First-principles data

Formula, Space group, System, Functional, Remark, Surface energy [J/m²], expt.
Be₃HgS₂Se₂, "R3m, rhombohedral", "(112̄0) facet, 5.5 Å film", PET-OMAD-S (machine-learned potential), -, 0.33, -
NiCuAl₃, "P3̄m1, trigonal", "(112̄0) facet, 8.1 Å film", GGA-PBEsol, -, 1.54, -
zinc-blende AlN, -, "(110) facet, 12.4 Å film", MEAM (force field), -, 1.80, -
PtPdSi2, Pmn21, "(100) surface, 5.3 Å film", rev-vdW-DF2, -, 1.65, -
CoNiGeSi, "P2₁/m, monoclinic", "(001) facet, 11.7 Å film", r²SCAN, -, 1.79, -
tetragonal AgGaS₂, -, "(110) facet, 6.1 Å film", GGA-PBEsol, doubtful: it includes the strain energy of another functional's geometry, 0.43, -
FeSi-type RhSn, -, "(001) facet, 5.1 Å film", MACE-MPA-0 (machine-learned potential), -, 0.90, -
covellite CuS, "P6₃/mmc, hexagonal", "(0001) facet, 13.5 Å film", PBE+D4, doubtful: it includes the strain energy of another functional's geometry, 0.94, -
L10 PdZn, P4/mmm, "(101) surface, 17.7 Å film", PET-MAD-S 1.6 (machine-learned potential), -, 1.24, -
ilmenite-type MgSnO₃, "R3̄, rhombohedral", "(0001) facet, 18.8 Å film", GGA-PBEsol, -, 0.98, -
TiVO₄, "Pc, monoclinic", "(010) facet, 9.1 Å film", r²SCAN, doubtful: it includes the strain energy of another functional's geometry, 0.70, -
ordered Ga₀.₂Al₀.₈As, "Cm, monoclinic", "(010) facet, 8.0 Å film", GGA-PBEsol, -, 0.77, -
In₂GaP₃, "Imm2, orthorhombic", "(010) facet, 6.1 Å film", GGA-PBEsol, -, 0.79, -
face-centered cubic Rh, -, "(311) facet, 11.4 Å film", GGA-PBEsol, -, 2.91, -
epsilon-Au₃In, -, "(100) facet, 7.1 Å film", GGA-PBE, doubtful: it includes the strain energy of another functional's geometry, 0.42, -
hexagonal close-packed Zr, -, "(0001) facet, 7.8 Å film", GGA-PBEsol, -, 1.77, "Zr (α (hcp), P63/mmc): mean surface energy = 1.9 J/m²"
double perovskite Cs₂AgInF₆, "Fm3̄m, cubic", "(110) facet, 9.6 Å film", DFT-LDA, doubtful: it includes the strain energy of another functional's geometry, 0.44, -
In₂GaAsSb₂, "Imm2, orthorhombic", "(010) facet, 11.4 Å film", PET-MAD-S 1.6 (machine-learned potential), -, 0.34, -
WPdSi, Pnma, "(001) surface, 11.2 Å film", GGA-PBE, -, 1.71, -
ordered PbS₀.₇₅Se₀.₂₅, "R3̄m, rhombohedral", "(112̄0) facet, 6.4 Å film", GGA-PBE, -, 0.52, -
ordered AlP₀.₂As₀.₈, "Cm, monoclinic", "(010) facet, 6.0 Å film", GGA-PBEsol, -, 0.89, -
PtCu₂, "P2₁/m, monoclinic", "(010) facet, 4.1 Å film", PET-OMAD-S (machine-learned potential), -, 2.12, -
Hf₂Au, "I4/mmm, tetragonal", "(110) facet, 4.5 Å film", GGA-PBEsol, -, 2.02, -
wurtzite GaP, -, "(101̄0) facet, 13.5 Å film", GGA-PBE, -, 0.64, "GaP (zinc-blende, F-43m): surface energy = 1.9 J/m² ((110) face)"